Computed values

Q: What does GGA-PBEsol give for Au3In2Sb [No. 12]?
A: The crystallographic density Dx is 12.40 g/cm³, the average nearest-neighbour interatomic distance is 2.843 angstrom, the a-axis lattice constant is 8.662 angstrom, the unit cell dimension b is 5.236 angstrom, the c lattice constant is 5.767 angstrom and the β (conventional cell) is 105.3 deg.

Task: estimate the r²SCAN result for PtCuAl [No. 156] (at p = 9 GPa).
Answer: DOS within ~0.2 eV of EF 0.420 states/eV per atom and ⟨vF⟩ 7.396 10⁵ m/s

Q: What does GGA-PBE give for Sr4AlVO8 [No. 12] (remark: doubtful)?
A: The hole conductivity effective mass (directional harmonic mean) is 3.132 m_e.

Q: What does rSCAN give for TiPd5 [F-43m] (on the lattice of ZrPd5)?
A: The DOS within ~0.2 eV of EF is 0.776 states/eV per atom.

Q: What does GGA-PBEsol give for Cd2SeTe [P4/mmm] (at 1.5 GPa)?
A: The DOS within ~0.2 eV of EF is 0.365 states/eV per atom, the ⟨vF⟩ is 4.872 10⁵ m/s, the arithmetic mean of the Voigt and Reuss shear moduli is 28.44 GPa, the E_VRH is 75.13 GPa, the elastic modulus C11 is 105.8 GPa and the elastic modulus C12 is 64.15 GPa.

Q: What does GGA-PBE give for HfTiSi2O8 [I-4m2]?
A: The wavenumber of the lowest-lying optical phonon at the Brillouin zone centre (negative if imaginary) is 141.0 cm^-1 and the average ε∞ is 4.878.

Q: What does GGA-PBE give for Sr3SnTi2O9 [P4/mmm]?
A: The crystallographic density Dx is 5.389 g/cm³, the average nearest-neighbour interatomic distance is 2.137 angstrom, the a-axis lattice constant is 4.001 angstrom, the c lattice constant is 11.96 angstrom and the average distance from the Sr site to its 12 nearest neighbors is 2.826 angstrom.

Measurements on unstrained SiO2 (amorphous, fused silica) find a band gap of 9.0 eV (298 K).
Task: estimate the HSE06@PBE result for silica [No. 182] ((10-10)-plane biaxial strain: -1.2%).
Answer: calculated energy band gap 7.27 eV

Q: What does GGA-PBEsol give for GaVC2 [Cm] (+1.5% biaxial strain in the (001) plane)?
A: The calculated minimum vertical band gap is 0.764 eV.

Task: estimate the GFN1-xTB (tight binding) result for WMo2ReS8 [No. 44] ((010)-plane biaxial strain: +2.4%) (remark: doubtful: it relaxed to a cell whose proportions differ from the given one's by over 8%).
Answer: calculated energy band gap 0.00 eV

Q: What does revTPSS give for IrPt [No. 65]?
A: The DOS within ~0.2 eV of EF is 1.164 states/eV per atom and the ⟨vF⟩ is 5.730 10⁵ m/s.

Q: What does SevenNet-l3i5+D3(BJ) (machine-learned potential) give for ordered Sc0.8Al0.2N [No. 139] (+1% uniaxial deformation along [100])?
A: The E(ε) − E(0) is 1.209 meV/atom and the uniaxial stress σ (positive in tension) is 3.593 GPa.

Q: What does GGA-PBEsol give for LiLu2Pt [No. 225]?
A: The DOS within ~0.2 eV of EF is 0.705 states/eV per atom and the ⟨vF⟩ is 3.170 10⁵ m/s.

Q: What does MS2 give for zinc manganite [No. 74] ((001)-plane biaxial strain: +0.5%)?
A: The largest on-site spin moment is 4.195 μ_B.

Experimentally, unstrained HfO2 (phase not stated) has an electronic permittivity of 4 (refractive index squared) and a refractive index of 1.95 (infrared).
Task: estimate the r²SCAN result for HfO2 [P42/nmc] (-0.8% uniaxial strain along [100]).
Answer: wavenumber of the lowest-lying optical phonon at the Brillouin zone centre (negative if imaginary) 22.15 cm^-1, average ε∞ 4.728 and directionally averaged long-wavelength refractive index 2.174

Q: What does r²SCAN give for RuCo2NiSi8 [R3m] (at 5 GPa)?
A: The atomic volume is 12.8 A^3/atom.

Task: estimate the MACE-MPA-0 (machine-learned potential) result for LiTlSnP2 [P-4m2].
Answer: ΔEf -0.10 eV/atom

Q: What does PET-OMat-S (machine-learned potential) give for In2Ga2Sb3P [R3m]?
A: The atomic volume is 31.0 A^3/atom.

Task: estimate the GGA-PBEsol result for IrCo [No. 166].
Answer: atomic volume 12.4 A^3/atom

As measured, unstrained Cu2O (cuprite, Pn-3m) has a band gap of 2.2 eV.
Task: estimate the LDA result for cuprous oxide [No. 224] ((001)-plane biaxial strain: -0.75%).
Answer: calculated energy band gap 0.57 eV

Task: estimate the GGA-PBE result for Nb3Ru2Al7 [No. 69].
Answer: DOS within ~0.4 eV of EF 0.683 states/eV per atom

Q: What does GGA-PBE give for Pb3ZrTi2O9 [No. 25] ((001)-plane biaxial strain: +2%) (remark: doubtful)?
A: The hole conductivity effective mass (directional harmonic mean) is 0.583 m_e.

Task: estimate the HSE06@PBE result for LiAuTe [No. 70].
Answer: calculated energy band gap 1.84 eV

Q: What does PET-MAD-S 1.6 (machine-learned potential) give for Sn5C3 [Pmm2]?
A: The wavenumber of the lowest-lying optical phonon at the Brillouin zone centre (negative if imaginary) is 58.88 cm^-1.